First-principles data

[DFT-r2SCAN] Ba₂Zn₄In₃Sn in P4̄m2: ε″ (interband, 3 eV) = 14, ε″ (interband, 5 eV) = 5.1